{"compound": "HfC", "space_group": "Fm-3m", "system": "Na migration by the vacancy mechanism, on Hf's site, paired with a vacancy of Hf", "method": "r2SCAN meta-GGA", "remark": "this method missed its lab check; a lower path may be missing", "activation energy of diffusion at a fixed vacancy concentration [eV]": 2.79}
{"compound": "hydroxylated wurtzite-structure ZnO(101̄0) slab with 3.0 on-top OH, 3.0 bridging OH and 3.0 H₂O per nm²", "system": "reaction O-H* + BCl3 → O-BCl2* + HCl (first ligand exchange), 1.34 nm² slab cell", "method": "r2SCAN+rVV10", "remark": "other bonds change too; the saddle covers only part of the step", "Bader net atomic charge on the reacting H atom, transition state [e]": 0.62, "Bader net atomic charge on the reacting B atom, transition state [e]": 2.16, "Bader net atomic charge on the reacting Cl atom, transition state [e]": -0.69}
{"compound": "the reaction Rh(acac)(cod)* → Rh(cyclo[CH2CH2CHCHCH2CHCHCH])(acac)* + H* on Rh(211)", "system": "acac: acetylacetonate, cod: 1,5-cyclooctadiene", "method": "optB88-vdW//rev-vdW-DF2", "remark": "this method puts whole depositions too far uphill; an adsorbate's ring lies on the surface, and has nearly left its metal", "reaction energy at infinite separation of the adsorbed species [eV]": -0.80}
{"compound": "O vacancy near an interface of the HfO₂/SiO₂/Si(001) stack", "system": "0.1 Å deep in a-HfO₂, measured from interface 3, the 2nd SiO₂/HfO₂ interface, coordinated by 2 Hf and 1 Si", "method": "HISS", "remark": "one site in one model; a lower structure may be missing; the same calculation in HSE06 missed its lab check", "defect level (+2/0) above E_V of silicon [eV]": 0.24}
{"compound": "interstitial H near the Si(001)/Al₂O₃ interface", "system": "7.9 Å into the Si from interface 2, lower (001) face of Si against Al₂O₃, bonded to 2 Si at charge +1 and to 1 Si at charge -1", "method": "HSE06 hybrid DFT", "remark": "one site in one model", "nearest-neighbour distance of the H atom (H–Si), q = 0 [Å]": 1.614}
{"compound": "Al₃V", "space_group": "I4/mmm, tetragonal", "system": "complex of an aluminum monovacancy and the carbon interstitial, Al vacancy at Wyckoff 2b, D0_22 structure", "method": "DFT (PBEsol)", "remark": "not checked against measurements", "formation energy above that of the most favorable C site, at the Al-rich extreme where the formation energy of a native defect falls to zero [eV]": 1.32, "formation energy above that of the most favorable C site, at the V-rich extreme where the formation energy of a native defect falls to zero [eV]": 0.57, "relative formation energy of C (most stable site = 0) at chemical potentials midway between the two limits [eV]": 0.94}
{"compound": "anatase-type TiO₂ with Ti-site co-doping by 1 Er and 1 Ta per 16 formula units", "system": "lowest in energy of the arrangements tried, cell shape and volume relaxed, space group P1, parent anatase cell axes with a ≤ b", "method": "DFT (PBEsol)", "remark": "not checked against measurements", "cell parameter a [Å]": 3.799, "b lattice parameter [Å]": 3.800, "lattice constant c [Å]": 9.730, "V/Z [Å³]": 35.12, "maximum angular distortion of the unit cell from 90° [deg]": 0.2}
{"compound": "Y₂Si₂O₇ in the amorphous state", "system": "one H2 molecule, at one cell's bottleneck, in a ring of 3 Y and 3 O atoms, centred 1.86 Å from the nearest atom of the undisturbed glass, closest contact H to O 1.86 Å", "method": "r2SCAN on r2SCAN+rVV10 geometries", "remark": "not checked against measurements; a learned potential made the glass; bonds of the glass change; a lower path may be missing", "permeation barrier (highest point on the lowest-barrier path through the glass, relative to the free gas) [eV]": 1.52, "migration barrier from the lowest-energy site to the highest saddle point on the most favorable path through the glass [eV]": 1.49}
{"compound": "gas-phase ligand-exchange reaction PtCl₂(CO)₂ + SiF₄ → PtClF(CO)₂ + SiClF₃", "method": "transition-state theory with Eckart tunneling on CCSD(T)//ωB97X-D3(BJ)", "remark": "not checked against measurements; its basis overbinds saddles with such heavy atoms, so the barrier is probably too low", "log₁₀ of the second-order rate constant (cm³ molecule⁻¹ s⁻¹) in the infinite-pressure limit at 100 °C": -35.6, "log₁₀ of the second-order rate constant (cm³ molecule⁻¹ s⁻¹) in the infinite-pressure limit at 200 °C": -31.2, "log₁₀ of the second-order rate constant (cm³ molecule⁻¹ s⁻¹) in the infinite-pressure limit at 300 °C": -28.3, "log₁₀ of the second-order rate constant (cm³ molecule⁻¹ s⁻¹) in the infinite-pressure limit at 400 °C": -26.3}
{"compound": "clean (0001) surface of cobalt", "system": "surface Co atom (bonded to 9 Co, and to Cl of the adsorbate; 0.1 Å above the adsorbate-free surface's top heavy atom; one of 6 alike) beside intact adsorbed TiCl4, θ = 1.19 nm⁻²", "method": "r2SCAN+rVV10", "shortest Co–Co bond length [Å]": 2.41, "maximum bond distance r_max(Co–Co) [Å]": 2.48, "d(Co–Cl_ads) [Å]": 2.43}
{"compound": "SiH₂Cl adsorbate on RuSi(110) in the CsCl structure, terminated by both Ru and Si, carrying 14.4 preadsorbed Si per nm²", "system": "simulation cell of 0.97 nm² in the surface plane", "method": "rev-vdW-DF2", "remark": "the surface itself rearranges", "shortest Si_ads–Si_surf distance [Å]": 2.35, "r(Si–H) within the adsorbate [Å]": 1.50, "r(Si–Cl) within the adsorbate [Å]": 2.10}
{"compound": "a-InGaZnO (In:Ga:Zn = 1:4:1)", "system": "O atom (bonded to 3 Ga; 3.25 Å from the defect) at interstitial H (charge -1; as a hydroxyl; nearest metals Ga at 2.4 Å, Ga at 2.5 Å, Ga at 2.6 Å, Ga at 3.0 Å and In at 3.1 Å)", "method": "r2SCAN meta-GGA", "remark": "such values missed their lab check; a learned potential made the glass; metals trap two of the electrons, and in HSE06 such forms are almost never as stable as charge +1", "nuclear quadrupole coupling constant C_Q of ¹⁷O [MHz]": 6.60, "asymmetry parameter η of the electric field gradient tensor": 0.23}
{"compound": "adsorbed H₂ on Si(110):H with every surface Si site bearing one H", "system": "molecular adsorption, coverage 0.80 nm⁻²", "method": "r2SCAN+rVV10", "shortest nonbonded H···H distance between adsorbate and surface [Å]": 2.72, "largest-magnitude change in H-H bond length on adsorption (signed) [Å]": 0.002}
{"compound": "hexagonal BN", "system": "complex of the hydrogen interstitial and a boron antisite on the nitrogen site, experimental lattice parameters, charge state 0, Cs symmetry", "method": "HSE06 hybrid DFT", "smallest bond length r(H–B) at the defect centre [Å]": 1.237}
{"compound": "m-HfO₂", "system": "oxygen–hafnium divacancy, O site, CN = 3 (Hf), d_avg = 2.08 Å, M = 0 μB (q = 0), 1 μB (q = -1), metastable at q = 0", "method": "HSE06 hybrid DFT", "remark": "one charge is never the lowest (negative U); such values missed their lab check", "reorganization energy in charge state -1, from the optimized geometry of charge state 0 [eV]": 3.91}
{"compound": "bixbyite In₂O₃", "space_group": "Ia3̄, cubic", "system": "complex of a substitutional magnesium impurity at the indium site and a substitutional hafnium impurity at the indium site, global-minimum configuration found for each charge state", "method": "HSEsol", "remark": "not checked against measurements", "minimum principal component of the elastic dipole tensor for q = 0 (positive = expansive) [eV]": -6.8, "intermediate eigenvalue of the elastic dipole tensor in charge state 0 (positive for lattice expansion) [eV]": -6.2, "largest eigenvalue of the defect force-dipole tensor at charge 0 (positive when the defect expands the lattice) [eV]": -5.8}
{"compound": "GaSb", "space_group": "F4̄3m, cubic", "system": "substitutional Mg on the Ga site at the Sb-core 90° Shockley partial, Burgers vector 1/6⟨112⟩, line along ⟨110⟩, glide plane (111), core structure: glide set, with the double-period reconstruction, one defect per 17.3 Å of line", "method": "r2SCAN meta-GGA", "distance between magnesium and its closest atom in the bulk, charge -1 [Å]": 2.74, "Löwdin atomic charge on Mg in the bulk (q = -1) [e]": 1.35}
{"compound": "hexagonal La₂O₃", "system": "complex of a substitutional hafnium impurity at the lanthanum site and a substitutional germanium impurity at the lanthanum site, charge +2, atom: O with 1 Ge at 1.81 Å, 1 Hf at 2.17 Å and 2 La at 2.56 to 2.57 Å, 1.8 Å from the defect", "method": "HSE06 ΔSCF on r2SCAN geometries", "remark": "such values missed their lab check", "O 1s core-level shift relative to the same site in the perfect crystal [eV]": 1.59, "O 1s binding energy minus its site-averaged value in the defect-free lattice [eV]": 1.72}
{"compound": "surface reaction (CH₃)₃CNH₂* → CH₃C(CH₂)(CH₃)NH₂* + H* over Ir(111) in the presence of 3.1 adsorbed acac groups per nm²", "system": "1.61 nm² cell, acac: acetylacetonate", "method": "harmonic transition-state theory on r2SCAN+rVV10//rev-vdW-DF2", "remark": "the same calculation in rev-vdW-DF2 missed its lab check on clean surfaces' barriers; the layer rearranges into a higher form than its reference, and a lower one may exist; the layer has a lower arrangement that the search missed; the search may have missed a lower arrangement of the layer; may be too fast, as any rise to the separated fragments isn't counted", "log10 k_fwd (s⁻¹) at 200 °C": 8.1, "log10 k_fwd (s⁻¹) at 300 °C": 8.9, "log10 k_fwd (s⁻¹) at 400 °C": 9.5}
{"compound": "a-InGaZnO (In:Ga:Zn = 2:1:2)", "system": "Zn atom (neighbours O at 1.88, 1.92, 2.00 and 2.06 Å; nearest metal Zn at 3.00 Å; 3.07 Å from the defect) at interstitial H (charge +1; as a hydroxyl; nearest metals Zn at 2.3 Å, Ga at 2.5 Å, Zn at 2.5 Å, In at 2.7 Å and Ga at 2.9 Å)", "method": "r2SCAN meta-GGA", "remark": "such values missed their lab check; a learned potential made the glass", "⁶⁷Zn quadrupole coupling C_Q (eQV_zz/h) [MHz]": -24.4, "asymmetry parameter η of the electric field gradient tensor": 0.69}
{"compound": "ligand exchange Sn(N(CH₃)₂)4 + SiH₂Cl₂ → Sn(N(CH₃)₂)3Cl + SiH₂ClN(CH₃)₂ in the gas phase", "method": "r2SCAN-D4//ωB97X-D3(BJ)", "remark": "not checked against measurements; part of the path wasn't followed, so the barrier may be higher; a lower saddle may exist", "enthalpy of activation at 298 K (singlet pathway, from separated reactants) [kJ mol⁻¹]": -9.0}
{"compound": "α-Al₂O₃ (11̄02) surface without adsorbates", "system": "etch step Cl2(g) → Cl (on 1 Al) + Cl (on 1 O) (Cl2 breaking its Cl-Cl bond), periodic slab with a lateral area of 1.22 nm²", "method": "r2SCAN+rVV10", "remark": "charges from the smooth valence density", "partial charge (Bader) on the reacting aluminum at the transition state [e]": 2.50, "partial charge (Bader) on the reacting oxygen at the transition state [e]": -1.32}
{"compound": "clean (110) surface of GaAs", "system": "surface Ga atom (bonded to 3 As, and to S of the adsorbate; 0.4 Å below the adsorbate-free surface's top heavy atom) beside intact adsorbed H2S, θ = 0.74 nm⁻²", "method": "PBEsol ΔSCF on r2SCAN+rVV10 geometries", "remark": "its lab check passed, but had no case like this; its calibration, in a metal, may not carry over", "binding energy E_b of the gallium 2p3/2 level with respect to the vacuum level of the surface without adsorbates (calibrated to one measured line) [eV]": 1121.77}
{"compound": "B-Nb₂O₅", "system": "substitutional nickel impurity at the niobium site", "method": "HSE06 hybrid DFT", "remark": "this method missed its lab check on levels", "zero-phonon energy for electron capture at a centre of charge -2 [eV]": 2.47, "lattice reorganization energy λ (e⁻ capture, initial q = -2) [eV]": 1.77, "average phonon energy for electron capture in charge state -2 [meV]": 56, "lower bound on the Huang–Rhys factor S for electron capture in charge state -2": 31.5, "classical electron capture barrier for charge state -2 [eV]": 0.07}
{"compound": "β-Ga₂O₃", "system": "complex of an oxygen monovacancy and a substitutional titanium impurity at the gallium site, Ga site with 6 O neighbours at a mean 2.00 Å and O site with 3 Ga neighbours at a mean 1.87 Å, magnetic moment 0 μ_B at q = +1 and 1 μ_B at q = 0", "method": "DD-r2SCAN", "remark": "the pair isn't bound at some charges; the host also self-traps holes; such values missed their lab check", "vertical emission energy for radiative hole capture at charge state 0 [eV]": 2.66, "vertical photoionisation energy for hole release from charge state +1 [eV]": 5.03}
{"compound": "silicon dangling bond with O_2Ge back-bonds near the interface of a SiO₂ layer on Ge(001)", "system": "in the amorphous SiO₂, 1.1 Å away from interface 2", "method": "HSE06 hybrid DFT", "remark": "one site in one model; one charge is only metastable; this method missed its lab check; includes rebonding", "ΔQ between the relaxed geometries of charge states +1 and -1 [amu^½ Å]": 14.8}
{"compound": "F_O defect in a-In-Ga-O (In/Ga = 3/1)", "system": "averaged over sites", "method": "r2SCAN meta-GGA", "remark": "a learned potential made the glass; not checked against measurements; a lower hop is often missed; one hop doesn't show how mobile it is", "lowest F hopping barrier, q = +1 [eV]": 1.75}
{"compound": "gas-phase reaction of Mo(C₆H₆)(CO)₂ with SiH₂Cl₂ giving the oxidative-addition product MoH(SiHCl₂)(C₆H₆)(CO)₂", "method": "ωB97X-D3(BJ)", "remark": "the bond is only partly broken in the product", "partial charge on the product's molybdenum atom (Hirshfeld scheme) [e]": 0.21}
{"compound": "F_O defect in a-In-Zn-O (In/Zn = 1/2)", "system": "at an O site originally bonded to Zn at 1.95 Å, In at 2.15 Å, In at 2.23 Å, Zn at 2.46 Å, In at 2.48 Å", "method": "HSE06 hybrid DFT", "remark": "a learned potential made the glass; not checked against measurements; one site in one model; one of its charges may have a lower form", "charge-state transition level (+/-) under the CBM [eV]": -1.71}
{"compound": "HBr adsorbed on the (131) surface of C54-phase TiSi₂ with mixed Si/Ti termination (lattice parameters a < b < c)", "method": "rev-vdW-DF2", "remark": "this method missed its lab check on binding energies; some starts fell apart, so it may be short-lived", "G_ads (harmonic), 10 Pa, 200 °C [eV]": 0.35, "G_ads (harmonic), 10 Pa, 300 °C [eV]": 0.56, "G_ads (harmonic), 10 Pa, 400 °C [eV]": 0.76}
{"compound": "amorphous ternary oxide containing gallium and zinc in a mole ratio of 1 to 1", "system": "O atom (neighbours Ga at 1.85 Å (which has 4 O), Ga at 1.86 Å (3 O), Zn at 1.91 Å (4 O); 2.82 Å from the defect) at an O vacancy holding one H (charge 0; as H on metal; the missing O was bonded to 1 Ga and 2 Zn; nearest metals Ga at 1.7 Å, Zn at 2.0 Å, Zn at 2.1 Å, Ga at 2.9 Å and Zn at 3.3 Å)", "method": "LAK on r2SCAN geometries", "remark": "a learned potential made the glass; it may ionize in a larger cell; this form is never the stable one in HSE06", "N_s↑ − N_s↓ in the atom's PAW sphere [electrons]": 0.010, "α minus β p-electron population in the atom's PAW sphere [electrons]": 0.031}
{"compound": "AlMo₃", "space_group": "Pm3̄n, cubic", "system": "substitutional gold impurity at the aluminum site", "method": "RPBE on r2SCAN geometries", "remark": "not checked against measurements", "heat of solution of gold (references: bulk Au and bulk Al) [eV]": 1.63}